| formula | case | method | remark | result |
|---|---|---|---|---|
| hcp Ru(0001) / Pnma Rh2Si(010) junction | stacking from bottom to top, 12:2 coincidence cell, strain ≤ 2.4%, close-packed rows rotated by 3° from one crystal to the next | RPBE | the same calculation in r2SCAN missed its lab check; an idealized interface | work of adhesion (between the lower Ru and the upper Rh2Si) 3.35 J/m² |
| interstitial H in amorphous In-Ga-Zn oxide (In:Ga:Zn = 1:3:2) | 168-atom sample no. 3, Fermi level at the conduction band minimum, against ½H2 | DD-PBE0 | a learned potential made the glass; the activation energy is too high, to judge by measurements | lowest formation energy plus long-range migration barrier (charge +1) 1.31 eV |
| 3C-silicon carbide | silicon-site chromium, charge q = 0, 2S = 2, n_def = 1×10²⁰ cm⁻³ | HSE06 (partly with r2SCAN force constants) + T-matrix and Boltzmann transport | the same calculation in r2SCAN missed its lab check; leaves out scattering by the defect's spin or reorientation; may not be converged in the phonon mesh; from a small supercell, whose images affect the defect strongly | reduction of the lattice thermal conductivity at 300 K 45 %; added thermal resistivity at 300 K 1.5 m K/kW |
| NH2NH adsorbed on Mo(110) already carrying 1.7 (CH3)3CN adsorbates per square nanometre | simulation cell of 1.75 nm² in the surface plane | rev-vdW-DF2 | this method missed its lab check on clean surfaces | formation energy (against NH3(g) and H2(g)) -0.33 eV |